Q: What does hybrid DFT (HSE06) give for Al3GaSb2As2 (space group Amm2)?
A: The excess enthalpy over a mechanical mixture of Cmmm Al2SbAs and Cmmm Ga2SbAs is 4.104 meV/atom.

Q: What does DFT (LDA) give for Ga3AlSb2As2 (space group Amm2) (remark: doubtful: it includes the strain energy of another functional's geometry)?
A: The excess enthalpy over a mechanical mixture of Cmmm Al2SbAs and Cmmm Ga2SbAs is 5.868 meV/atom.